First-principles data

Crystal	Symmetry	Case	Method	Volume [Å³/atom]
BaAl4	I4/mmm	under an applied pressure of 1 GPa	PET-OMat-S (machine-learned potential)	23.3
Al3NP2	P3m1	-	PET-MAD-S 1.6 (machine-learned potential)	16.9
Na2Li2OSe	R3m	under an applied pressure of 3 GPa	SevenNet-0 (machine-learned potential)	16.0
TiMoCN	R3m	-	PET-MAD-S 1.6 (machine-learned potential)	10.0